With r2SCAN on r2SCAN+rVV10 geometries, we obtain for a C atom (bonded to 3 C and Hf; one of 2 alike) of intact adsorbed Hf(MeCp)2Me(OMe) on am-Al2O3 with a surface OH concentration of 7.2 per nm² (coverage 0.45 per nm²) (remark: one small patch, and a learned potential made the glass; the surface is metastable, as it has a lower form; a bond of the surface opens) an atoms-in-molecules (AIM) charge on C in the ground state of -0.04 e, a Bader charge on C in the core-hole state, including the charge of the hole of -1.24 e and a Bader electrons gained by the adsorbate upon core-hole creation (overestimates the charge transfer) of 0.07. With r2SCAN on r2SCAN+rVV10 geometries, we obtain for a C atom (in C3H9Si; bonded to 3 H and Si; C-Si 1.88 Å) of reacted SiHMe3 (split into C3H9Si (on Hf and O) and H (on Hf)) on bare m-HfO2(001) surface (coverage 0.95 per nm²) (remark: the surface is metastable, as it has a lower form; other products may be lower) an atoms-in-molecules (AIM) charge on C in the ground state of -0.83 e, a Bader charge on C in the core-hole state, including the charge of the hole of -1.41 e and a Bader electrons gained by the adsorbate upon core-hole creation (overestimates the charge transfer) of 0.16. Calculations on a C atom (in C10H14CuO4; bonded to O and 2 C; one of 4 alike) of the adsorbed product of the step Cu(acac)2 → Cu(acac)* + acac* on bare Cu(111) slab (coverage 1.14 per nm²) with r2SCAN on r2SCAN+rVV10 geometries (remark: the product may have lower forms) yield an atoms-in-molecules (AIM) charge on C in the ground state of 0.82 e, a Bader charge on C in the core-hole state, including the charge of the hole of -0.34 e, a Bader electrons gained by the adsorbate upon core-hole creation (overestimates the charge transfer) of 0.88 and a full span of initial-state C 1s XPS shifts within the set of like atoms (highest − lowest) of 0.09 eV. With r2SCAN on r2SCAN+rVV10 geometries, we obtain for a C atom (in C2H6N; bonded to 3 H and N; 2.3 Å above the adsorbate-free surface's top heavy atom) of reacted Ti(NMe2)4 (split into C6H18N3Ti (on N and Si) and C2H6N (on Si)) on bare β-Si3N4(0001) (coverage 0.67 per nm²) (remark: the surface is metastable, as it has a lower form; other products may be lower) an atoms-in-molecules (AIM) charge on C in the ground state of 0.33 e, a Bader charge on C in the core-hole state, including the charge of the hole of -0.77 e and a Bader electrons gained by the adsorbate upon core-hole creation (overestimates the charge transfer) of 0.17.